DFT results

Compound; Symmetry; System; Theory; Remark; Result
tetragonal VNi; P4/nmm, tetragonal; (001) slab, 10.8-Å-thick slab; MVS; -; "density of states within about 0.2 eV of the Fermi level 0.877 states/eV per atom; spin polarisation near the Fermi level 26.78 %; largest spin moment on one atom 1.585 μB"
hexagonal SrPdAu4; P-6m2, hexagonal; Ba-on-Sr substitution (BaSr), 1 of 6 replaced; r²SCAN; -; "lattice constant a 5.637 Å; lattice constant c 4.542 Å; mean distance from the doped site to its 18 nearest neighbours 3.521 Å; change in volume per atom 0.628 %"
tetragonal CaMgGa2; P4/mmm, tetragonal; Ag-on-Mg substitution (AgMg), 1 of 8 replaced; GGA-PBEsol; -; substitution energy 0.36 eV
tetragonal Ru2Co3Al5; P4/mmm, tetragonal; neutral Co monovacancy (VCo) (14-fold site), vs. pure elements, 40 atoms/cell; r²SCAN; -; defect formation energy 1.39 eV
Mg7In2Ga2; C2/m; (100) surface, 10.3 Å film; rMS-RPBEl; doubtful; density of states within about 0.2 eV of the Fermi level 0.425 states/eV per atom
cubic ScIrNiIn; F-43m, cubic; neutral Ni monovacancy (VNi), 32-atom supercell; optB88-vdW; -; density of states within about 0.4 eV of the Fermi level 0.568 states/eV per atom
hcp Al; P63/mmc; Nb substituting for Al, 2.08% Nb; BEEF-vdW; doubtful: the k-mesh, or the interpolation on it, may be too coarse; density of states within about 0.4 eV of the Fermi level 0.414 states/eV per atom
tetragonal RuPtNi2; I-4m2, tetragonal; (100) slab, 5.4-Å-thick slab; GGA-PBEsol; -; density of states within about 0.2 eV of the Fermi level 1.690 states/eV per atom
cubic AgCu4In; F-43m, cubic; neutral Cu monovacancy (VCu), vs. pure elements, 24 atoms/cell; HSE; doubtful: it includes the strain energy of another functional's geometry; defect formation energy 0.67 eV
trigonal MgYAl; P31m, trigonal; Ga-on-Al substitution (GaAl) (next to 3 Mg and 6 Y), 1 of 9 replaced; HSE; doubtful: it includes the strain energy of another functional's geometry; substitution energy -0.56 eV
monoclinic ordered Mg0.5Hg0.5S; Cm, monoclinic; Au-on-Mg substitution (AuMg) (site 2 of 2), 1 of 8 replaced; HSE; -; "lattice constant a 4.148 Å; lattice constant b 6.958 Å; lattice constant c 7.147 Å; mean distance from the doped site to its 4 nearest neighbours 2.532 Å; change in volume per atom 0.095 %"
cubic Hf2Pd; Fd-3m, cubic; neutral Pd self-interstitial (Pd_i), 24-atom host supercell, Hf-rich regime; SOGGA; doubtful: it includes the strain energy of another functional's geometry; defect formation energy 1.18 eV
ZrNbTa2Ge2; P4mm; -; r²SCAN; -; volume 17.9 Å³ per atom
orthorhombic TiWB2; Pmc2_1, orthorhombic; (010) slab, 13.4-Å-thick slab; r2SCAN+SOC; -; work function 4.54 eV
FeIr2; P-3m1; -; MACE-MPA-0 (machine-learned potential); -; lowest optical phonon at the zone centre (negative if imaginary) 73.62 cm⁻¹
Ba2YPd3Sb4; C222; Pb substituting for Sb (site 2 of 3), 1 in 12; GGA-PBEsol; -; substitution energy 0.61 eV
Ca4LuB3O10; Cm; Ge substituting for B (site 2 of 2), 1 in 6; TM; -; "net spin moment of the cell 1 μB; largest spin moment on one atom 0.294 μB"
Ti3Nb2Ru5; P4/mmm; -; HISS; -; calculated band gap 0.00 eV
monoclinic SrMgCu2Si2; C2/m, monoclinic; -; r²SCAN; -; volume 18.2 Å³ per atom
rhombohedral Hf2AlN; R-3m, rhombohedral; -; SCAN+rVV10; -; density of states within about 0.4 eV of the Fermi level 0.338 states/eV per atom
rhombohedral HgGa4Sb4Te; R3m, rhombohedral; -; SevenNet-l3i5 (machine-learned potential); -; lowest optical phonon at the zone centre (negative if imaginary) 20.37 cm⁻¹
orthorhombic Ti2VO6; Pnnm, orthorhombic; (100) slab, 4.7-Å-thick slab; CHGNet 0.3.0 (machine-learned potential); -; surface energy 0.52 J/m²
monoclinic ordered AlP0.8As0.2; Cm, monoclinic; -; DFT-LDA; doubtful; mean electron mass 0.32 electron masses
hexagonal Hf4SbAs2P; P-6m2, hexagonal; -; HSE; -; density of states within about 0.4 eV of the Fermi level 0.227 states/eV per atom
cubic TaNbMoCr; F-43m, cubic; (110) slab, 8.9-Å-thick slab; rMS-RPBEl; -; work function 4.41 eV
tetragonal Nb6VPd; I4/mmm, tetragonal; Cu-on-Pd substitution (Cu_Pd), 1 of 4 replaced; N12; -; density of states within about 0.4 eV of the Fermi level 1.103 states/eV per atom
Ga4Te5Se; P1; -; PET-OMat-S+D3(BJ) (machine-learned potential); -; "shear modulus (Hill average) 17.98 GPa; Young's modulus (Hill average) 44.69 GPa; highest zone-centre vibration of the computed cell 255.1 cm⁻¹; energy of mixing from Ga2Se3 and Ga2Te3 in the Cc structure 3.857 meV/atom; Poisson's ratio (Hill average) 0.243; longitudinal speed of sound in a polycrystal 3.095 km/s"
SrSiAs2O8; C2/m; -; GGA-PBEsol; -; elastic Debye temperature 500.4 K
BaSr2Ag6; P6/mmm; (10-10) surface, 7.1 Å film; r²SCAN; -; work function 3.28 eV
RhGe; Pnma; (001) surface, 12.9 Å film; DFT-LDA; -; work function 4.82 eV
tetragonal Mg2LaZn4; I4/mmm, tetragonal; -; HSE; -; density of states within about 0.4 eV of the Fermi level 0.382 states/eV per atom
tetragonal ZrTiNbSb; I4/mmm, tetragonal; -; N12; -; "density of states within about 0.4 eV of the Fermi level 0.755 states/eV per atom; energy of mixing from Ti2NbSb and Zr2NbSb in the P4/mmm structure 35.83 meV/atom"